Simulation summary

1. TiNbMoZn in P4mm, (110) surface, 6.9 Å film: LDA (remark: doubtful: it includes the strain energy of another functional's geometry) specific surface energy 2.60 J/m^2
2. tetragonal WCoPt2 in I4/mmm, no. 139, (1 0 0) face, 7.5 Å slab: LDA (remark: doubtful: it includes the strain energy of another functional's geometry) specific surface energy 3.41 J/m^2
3. cubic NbW3 in Fm-3m, no. 225, (1 1 0) face, 4.5 Å slab: WC (remark: doubtful: it includes the strain energy of another functional's geometry) specific surface energy 3.34 J/m^2
4. Rh2Ni in Pmmn, (010) surface, 9.2 Å film: r2SCAN specific surface energy 2.58 J/m^2
5. monoclinic Cd2HgSe2Te in Cm, no. 8, (0 1 0) face, 11.0 Å slab: SG4 (remark: doubtful: it includes the strain energy of another functional's geometry) specific surface energy 0.22 J/m^2
6. monoclinic In2Ga2AlN5 in C2, no. 5, (1 0 0) face, 3.7 Å slab: r2SCAN specific surface energy 2.41 J/m^2
7. ScAg3Zn2 in P63/mmc, (10-10) surface, 3.9 Å film: SevenNet-0 (machine-learned potential) specific surface energy 1.08 J/m^2
8. tetragonal BaAu3Ge in I4mm, no. 107, (1 0 0) face, 4.7 Å slab: PBEsol specific surface energy 0.75 J/m^2
9. orthorhombic VNiGe in Pnma, no. 62, (0 1 0) face, 3.6 Å slab: PET-OMat-S (machine-learned potential) specific surface energy 1.90 J/m^2
10. TiNbMnRu in P4mm, (110) surface, 6.4 Å film: r2SCAN (remark: doubtful) specific surface energy 2.46 J/m^2
11. orthorhombic ZrTiN in Pmmn, no. 59, (1 0 0) face, 9.5 Å slab: optB86b-vdW (remark: doubtful: it includes the strain energy of another functional's geometry) specific surface energy 2.61 J/m^2
12. rhombohedral In3Ga2As2Sb3 in R3m, no. 160, (11-20) face, 6.6 Å slab: HISS (remark: doubtful: it includes the strain energy of another functional's geometry) specific surface energy 0.59 J/m^2
13. rhombohedral Ti2GaN in R3m, no. 160, (11-20) face, 4.4 Å slab: HSE06 (remark: doubtful: it includes the strain energy of another functional's geometry) specific surface energy 2.19 J/m^2
14. orthorhombic PdAu4Al in Amm2, no. 38, (0 1 0) face, 4.0 Å slab: EAM (force field) specific surface energy 1.12 J/m^2
15. rhombohedral Ca2RhAl in R3m, no. 160, (11-20) face, 6.3 Å slab: PBEsol specific surface energy 0.93 J/m^2
16. V6Mo in R-3, (11-20) surface, 11.1 Å film: MACE-MPA-0 (machine-learned potential) specific surface energy 2.95 J/m^2
17. Ta2Mo3 in R-3m, (0001) surface, 13.9 Å film: EAM (force field) specific surface energy 2.68 J/m^2
18. trigonal indium(I) selenide in P-3m1, no. 164, (0001) face, 11.1 Å slab: r2SCAN specific surface energy 0.26 J/m^2
19. orthorhombic silver thioarsenate in Pmn21, no. 31, (1 0 0) face, 3.9 Å slab: LDA (remark: doubtful: it includes the strain energy of another functional's geometry) specific surface energy 0.53 J/m^2
20. hexagonal Ti3Ni3Ge2Si in P-62m, no. 189, (10-10) face, 21.3 Å slab: PBEsol specific surface energy 2.50 J/m^2
21. tetragonal Ta3W4Cr in P4/mmm, no. 123, (1 1 0) face, 11.1 Å slab: SOGGA (remark: doubtful: it includes the strain energy of another functional's geometry) specific surface energy 3.35 J/m^2
22. AuCoS2 in P2/c, (010) surface, 16.6 Å film: PBEsol+U (remark: doubtful: it includes the strain energy of another functional's geometry) specific surface energy 0.71 J/m^2
23. tetragonal SrMg2PtSi in I4mm, no. 107, (1 0 0) face, 11.0 Å slab: r2SCAN+D3(BJ) specific surface energy 1.32 J/m^2
24. CaLaZnIn in F-43m, (110) surface, 8.0 Å film: LDA (remark: doubtful: it includes the strain energy of another functional's geometry) specific surface energy 0.86 J/m^2
25. trigonal Ti2Ni3Si4 in P-3m1, no. 164, (11-20) face, 5.7 Å slab: PBEsol specific surface energy 1.93 J/m^2
26. trigonal ZrNb2WN4 in P3m1, no. 156, (11-20) face, 7.4 Å slab: r2SCAN+SOC (remark: doubtful: it includes the strain energy of another functional's geometry) specific surface energy 2.28 J/m^2
27. Ta5Fe in P4/mmm, (101) surface, 12.1 Å film: EAM (force field) specific surface energy 2.59 J/m^2
28. Ca2Pd6Sn in P-3m1, (0001) surface, 11.9 Å film: LDA (remark: doubtful: it includes the strain energy of another functional's geometry) specific surface energy 1.24 J/m^2
29. rhombohedral K4BeP2 in R-3m, no. 166, (11-20) face, 11.0 Å slab: r2SCAN+D3(BJ)-ATM specific surface energy 0.42 J/m^2
30. orthorhombic ScTiGe4 in Amm2, no. 38, (0 1 0) face, 9.3 Å slab: BEEF-vdW (remark: doubtful: it includes the strain energy of another functional's geometry) specific surface energy 1.45 J/m^2
31. hexagonal ScTiIr in P-62m, no. 189, (10-10) face, 15.0 Å slab: PBEsol specific surface energy 2.16 J/m^2
32. monoclinic Au4Cu5Zn in C2/m, no. 12, (0 1 0) face, 5.8 Å slab: HSE06 (remark: doubtful: it includes the strain energy of another functional's geometry) specific surface energy 1.18 J/m^2